Zr2MnRh in P4/mmm, (110) surface, 9.0 Å film by DFT (PBEsol) => DOS spin polarization near EF -46.76 %, largest on-site spin moment 2.347 μB
paramontroseite VO2 in Pnma, Zr substituting for V, 1 in 8 by optPBE-vdW => DOS spin polarization near EF 91.91 %, net spin magnetic moment per cell 7.001 μB
Fe2Ir(001) in #63, d_slab = 4.0 Å by DFT (PBEsol) (remark: not the ground state) => DOS spin polarization near EF -20.55 %
RuPt6Pd in #123, Co-on-Pd substitution, 1/4 substitution by hybrid DFT (HSE06) => DOS spin polarization near EF -8.25 %, largest on-site spin moment 2.588 μB